Simulation summary

CF$_{2}$ adsorption on fluorinated bixbyite Y$_{2}$O$_{3}$(111), F coverage 9.3 nm⁻², coverage 0.52 per nm², intact by HSE06-D3//r2SCAN+rVV10 (remark: not checked against measurements; one of several forms of this termination; at best metastable, as a reacted form is lower in r2SCAN+rVV10) → adsorption energy (negative if bound) -1.79 eV
AlMe2Cl adsorbed on bare diamond(100), with symmetric dimers (2×1), coverage 0.99 per nm², intact by ωB97M-V//r2SCAN+rVV10 (remark: the same calculation in r2SCAN+rVV10 missed its lab check; partly dissociated, with a bond stretched by over 18%; counts from the monomer, though the vapour can be largely dimers; at best metastable, as a reacted form is lower in r2SCAN+rVV10) → adsorption energy (negative if bound) -1.44 eV
SiH(NMe2)3 adsorbed on hydroxylated wurtzite ZnO(0001), with 5.6 bridging OH per nm², coverage 0.92 per nm², intact by ωB97M-V//r2SCAN+rVV10 (remark: not checked against measurements; the slab has an unscreened polarization field; a bond of the surface opens) → adsorption energy (negative if bound) -1.74 eV
Mo(CO)6 adsorbed on GaN(0001), with NH2 on three in four of the top Ga atoms and NH3 on the rest, coverage 0.95 per nm², intact by rev-vdW-DF2//r2SCAN+rVV10 (remark: not checked against measurements; the slab has an unscreened polarization field) → adsorption energy (negative if bound) -0.35 eV
SiH3N(CH3)2 adsorbed on Si-terminated IrSi(011) (axes b < a < c) precovered with 19.1 Ir per nm², 1.57 nm² cell by r2SCAN+rVV10//rev-vdW-DF2 (remark: the same calculation in rev-vdW-DF2 missed its lab check on clean surfaces; it may split as it lands) → adsorption energy E$_{ads}$ (negative = bound) -1.82 eV
W(CO)6 adsorbed on amorphous HfO2 with 6.7 F per nm², coverage 0.84 per nm², intact by rev-vdW-DF2//r2SCAN+rVV10 (remark: not checked against measurements; one small patch, and a learned potential made the glass; the surface is metastable, as it has a lower form) → adsorption energy (negative if bound) -0.72 eV
Si2Cl6 adsorbed on Mo/Si-terminated tetragonal MoSi2(110) by optB88-vdW//rev-vdW-DF2 (remark: the same calculation in rev-vdW-DF2 missed its lab check) → adsorption energy E$_{ads}$ (negative = bound) -2.11 eV, formation energy E$_{f}$ with respect to gaseous HCl, SiH$_{4}$ and H$_{2}$ -7.02 eV
BH2Cl adsorbed on Rh(100) by RPBE//rev-vdW-DF2 (remark: the same calculation in rev-vdW-DF2 missed its lab check; some starts fell apart, so it may be short-lived) → adsorption energy E$_{ads}$ (negative = bound) -1.29 eV, formation energy E$_{f}$ with respect to gaseous BH$_{3}$, HCl and H$_{2}$ -2.17 eV
HCl* on Al$_{3}$Ta(110) (Al-terminated) with 8.6 Cl per nm² pre-adsorbed, 1.4 nm² cell by optB88-vdW//rev-vdW-DF2 (remark: the same calculation in rev-vdW-DF2 missed its lab check on clean surfaces; the surface itself rearranges; the layer has a lower arrangement that the search missed; may include a further rebuilding of the surface) → adsorption energy E$_{ads}$ (negative = bound) -0.32 eV, E$_{ads}$ − E$_{ads}$(clean surface), positive if weaker -0.01 eV
Al(C$_{2}$H$_{5}$)$_{2}$(C5H7O2) at the Al/Ru-terminated RuAl (110) surface, acac: acetylacetonate by RPBE//rev-vdW-DF2 (remark: the same calculation in rev-vdW-DF2 missed its lab check) → adsorption energy E$_{ads}$ (negative = bound) 0.17 eV, ΔE$_{f}$ [Al(s), CH$_{4}$(g), H$_{2}$O(g), H$_{2}$(g) reference] 7.89 eV
HCOOH on CH$_{2}$CHCH$_{2}$/Ir(111) at a precoverage of 2.9 CH$_{2}$CHCH$_{2}$/nm², 1.03 nm² cell by RPBE//rev-vdW-DF2 (remark: the same calculation in rev-vdW-DF2 missed its lab check on clean surfaces) → adsorption energy E$_{ads}$ (negative = bound) 0.35 eV, E$_{ads}$ − E$_{ads}$(clean surface), positive if weaker 0.40 eV
Ni(CH2CHCH2)2 adsorbed on Ni/Si-terminated NiSi(111) precovered with 2.6 Si per nm², 1.16 nm² cell by r2SCAN+rVV10//rev-vdW-DF2 (remark: the same calculation in rev-vdW-DF2 missed its lab check on clean surfaces) → adsorption energy E$_{ads}$ (negative = bound) -1.97 eV, E$_{ads}$ − E$_{ads}$(clean surface), positive if weaker 1.59 eV
CH3 adsorbed on Ru(0001) precovered with 2.0 CH2CHCHCH2 per nm², 1.02 nm² cell by r2SCAN+rVV10//rev-vdW-DF2 (remark: the same calculation in rev-vdW-DF2 missed its lab check on clean surfaces) → adsorption energy E$_{ads}$ (negative = bound) -2.22 eV, E$_{ads}$ − E$_{ads}$(clean surface), positive if weaker 0.25 eV
CoCl2 adsorbed on Si-terminated CoSi2(111) precovered with 10.8 H per nm², 1.12 nm² cell by RPBE//rev-vdW-DF2 (remark: the same calculation in rev-vdW-DF2 missed its lab check on clean surfaces) → adsorption energy E$_{ads}$ (negative = bound) -2.24 eV, E$_{ads}$ − E$_{ads}$(clean surface), positive if weaker 0.13 eV
SiH$_{2}$I$_{2}$ on the chlorinated rutile TiO$_{2}$(110) surface carrying 2.6 terminal and 2.6 bridging Cl atoms per nm², coverage 0.87 per nm², intact by r2SCAN+rVV10 (remark: not checked against measurements; depends on the slab's thickness) → adsorption energy (negative if bound) -0.81 eV
SiH$_{3}$(NiPr$_{2}$) adsorbed on α-cristobalite SiO$_{2}$(101) with 4.9 F per nm², coverage 0.61 per nm², intact by RPBE-D3//r2SCAN+rVV10 (remark: not checked against measurements) → adsorption energy (negative if bound) -0.45 eV
atomic Cl on TaSi$_{2}$(10$\bar{1}$2), Si termination, precovered by 5.9 Si per nm², 1.53 nm² cell by RPBE//rev-vdW-DF2 (remark: the same calculation in rev-vdW-DF2 missed its lab check on clean surfaces; the search may have missed a lower arrangement of the layer) → adsorption energy E$_{ads}$ (negative = bound) -3.06 eV, E$_{ads}$ − E$_{ads}$(clean surface), positive if weaker 0.05 eV
PH3 adsorbed on AlN(0001), with three F for every four top Al atoms, coverage 1.00 per nm², intact by rev-vdW-DF2//r2SCAN+rVV10 (remark: not checked against measurements; the slab has an unscreened polarization field; a bond of the surface opens) → adsorption energy (negative if bound) -1.60 eV
atomic F adsorbed on Si-terminated tetragonal WSi2(112) precovered with 12.1 F per nm², 1.24 nm² cell by rev-vdW-DF2 (remark: this method missed its lab check on clean surfaces; the surface itself rearranges; the layer has a lower arrangement that the search missed; the search may have missed a lower arrangement of the layer; may include a further rebuilding of the surface) → adsorption energy E$_{ads}$ (negative = bound) -4.75 eV, E$_{ads}$ − E$_{ads}$(clean surface), positive if weaker 0.91 eV
Pt(MeCp)Me3 adsorbed on bare β-Si3N4(0001), coverage 0.67 per nm², intact by r2SCAN+rVV10 (remark: not checked against measurements; partly dissociated, with a bond stretched by over 18%; the surface is metastable, as it has a lower form; at best metastable, as a reacted form is lower in r2SCAN+rVV10) → adsorption energy (negative if bound) -2.41 eV
CH$_{3}$C(O)CHCCH$_{2}$ adsorbed on a PtSi(011) slab (axes b < a < c), Si-terminated and precovered with 15.8 Si per nm², 1.58 nm² cell by rev-vdW-DF2 (remark: this method missed its lab check on clean surfaces; the surface itself rearranges; the search may have missed a lower arrangement of the layer) → adsorption energy E$_{ads}$ (negative = bound) -3.15 eV, E$_{ads}$ − E$_{ads}$(clean surface), positive if weaker 0.15 eV
HN(SiMe3)2 on a bare Al(111) slab, coverage 0.91 per nm², intact by vdW-DF2 (remark: the same calculation in r2SCAN+rVV10 missed its lab check) → adsorption energy (negative if bound) -0.56 eV
CO adsorption complex on hydroxylated m-ZrO$_{2}$($\bar{1}$11) (2.3 terminal OH/nm², 2.3 bridging OH/nm², 2.3 H$_{2}$O/nm²), coverage 0.75 per nm², intact by rev-vdW-DF2//r2SCAN+rVV10 (remark: not checked against measurements) → adsorption energy (negative if bound) -0.41 eV
SiHMe3 adsorbed on Si(111), with one CH3 on each top Si atom, coverage 0.87 per nm², intact by ωB97M-V//r2SCAN+rVV10 (remark: not checked against measurements) → adsorption energy (negative if bound) -0.31 eV
atomic I adsorbed on Si-terminated MnP-type RhSi(011) (axes b < a < c) precovered with 12.6 Si per nm², 1.58 nm² cell by optB88-vdW//rev-vdW-DF2 (remark: the same calculation in rev-vdW-DF2 missed its lab check on clean surfaces; the search may have missed a lower arrangement of the layer) → adsorption energy E$_{ads}$ (negative = bound) -2.56 eV, E$_{ads}$ − E$_{ads}$(clean surface), positive if weaker -0.02 eV
Co(iPr-amd)2 adsorbed on Co/Si-terminated CoSi(100) precovered with 14.1 Si per nm², 1.56 nm² cell, iPr-amd: N,N'-diisopropylacetamidinate by r2SCAN+rVV10//rev-vdW-DF2 (remark: the same calculation in rev-vdW-DF2 missed its lab check on clean surfaces; the slab's lower magnetic state isn't used; may be bound too weakly, as this method favours another spin) → adsorption energy E$_{ads}$ (negative = bound) -1.68 eV
NiCl$_{2}$ on nickel-terminated δ-Ni$_{2}$Si(100) (axes b < a < c) with a pre-existing silicon coverage of 13.4 atoms per nm², 1.05 nm² cell by optB88-vdW//rev-vdW-DF2 (remark: the same calculation in rev-vdW-DF2 missed its lab check on clean surfaces; the surface itself rearranges; it may split as it lands) → adsorption energy E$_{ads}$ (negative = bound) -3.50 eV, E$_{ads}$ − E$_{ads}$(clean surface), positive if weaker 0.28 eV
RuO4 adsorbed on Ge(100)-(2×1), with one Cl on each dimer atom, coverage 0.78 per nm², intact by RPBE-D3//r2SCAN+rVV10 (remark: not checked against measurements; at best metastable, as a reacted form is lower in r2SCAN+rVV10; a bond of the surface opens) → adsorption energy (negative if bound) -0.30 eV
SiMe3Cl adsorbed on fluorinated hexagonal La2O3(0001), with 15.0 F per nm², coverage 0.83 per nm², intact by r2SCAN+rVV10 (remark: not checked against measurements; one of several forms of this termination; the surface is metastable, as it has a lower form) → adsorption energy (negative if bound) -0.69 eV
MoOCl3 adsorbed on Mo(110) precovered with 14.3 Al per nm², 1.12 nm² cell by r2SCAN+rVV10//rev-vdW-DF2 (remark: the same calculation in rev-vdW-DF2 missed its lab check on clean surfaces; it may split as it lands) → adsorption energy E$_{ads}$ (negative = bound) -3.86 eV
GaMe3 adsorbed on 4H-SiC(000-1), with one H on each top C atom, coverage 1.02 per nm², intact by ωB97M-V//r2SCAN+rVV10 (remark: not checked against measurements) → adsorption energy (negative if bound) -0.53 eV
AlH(N(CH3)2)2 adsorbed on Al-terminated D023-ZrAl3(110) by r2SCAN+rVV10//rev-vdW-DF2 (remark: the same calculation in rev-vdW-DF2 missed its lab check) → adsorption energy E$_{ads}$ (negative = bound) -3.30 eV, ΔE$_{f}$ [Al(s), CH$_{4}$(g), NH$_{3}$(g), H$_{2}$(g) reference] 0.93 eV